wurtzite aluminum nitride in P6_3mc, nearest-neighbor v_N–Li_Al pair, charge +2, spin 1/2, about Cs symmetry, nucleus: Li with 3 N at 1.86 to 2.20 Å, part of the defect, 2.2 Å from the atom with the most spin by PBEsol on HSE06 geometries → isotropic ⁷Li hyperfine coupling a -8.56 MHz, axial ⁷Li hyperfine coupling b (A∥ = a + 2b) 2.31 MHz, quadrupole coupling eQVzz/h of ⁷Li 0.46 MHz, net spin on the atom (in its Voronoi cell) 0.030 electrons
wurtzite GaN in P63mc, Al on Ga's site next to Li on Ga's site, charge 0, spin 1, about C1 symmetry, nucleus: Li with 4 N at 1.92 to 2.32 Å, part of the defect, 2.27 Å from the atom with the most spin by HSE06 → isotropic ⁷Li hyperfine coupling a -6.67 MHz, axial ⁷Li hyperfine coupling b (A∥ = a + 2b) -1.47 MHz, quadrupole coupling eQVzz/h of ⁷Li 0.43 MHz, field-gradient asymmetry η 0.38, net spin on the atom (in its Voronoi cell) 0.057 electrons, net s spin on the atom (in its PAW sphere) -0.001 electrons